formula  symmetry  system  method  remark  result
Au5CuSn6  P-3m1  neutral Sn vacancy (site 1 of 3), 36-atom cell, from the pure elements  DFT-r2SCAN  doubtful  formation enthalpy 1.0 eV
MgZn2SeTe2  Imm2, no. 44  (010) surface plane, film 4.3 angstroms in thickness  DFT-PBE  -  E_vac − E_CBM 3.6 eV
Pt3S2Se4  C2/m, no. 12  neutral vacant Se site (VSe) (site 1 of 2), 27-atom simulation cell  PBE+D3(BJ)  -  mean radial shift ⟨Δr⟩ of the defect's first neighbours (negative if inward) -0.005 Å; displacement d_max of the most displaced host atom 0.085 Å
ZrMoSeTe3  Pm  -  rev-vdW-DF2  -  volume per atom 27 Å³/atom
RbLaMg2O4  P4/mmm, no. 123  -  DFT-PBEsol  -  volume per atom 15 Å³/atom
Al4P2AsSb  Cm, no. 8  (010) surface plane, film 10.1 angstroms in thickness  DFT-PBEsol  doubtful: it includes the strain energy of another functional's geometry  surface formation energy 0.7 J/m^2
ordered Sn0.4Si0.6C  R3m, no. 160  B replacing Si (BSi) (site 2 of 3), site fraction 1/9  MACE-MPA-0+D3(BJ) (machine-learned potential)  -  substitutional energy 1.9 eV
Li3NbS4  P-43m, no. 215  Se replacing S (SeS), site fraction 1/16  HSE06@PBE  -  computed largest eigenvalue gap in the neighborhood of the Fermi level 3.955 eV; computed E_LUMO − E_HOMO 3.955 eV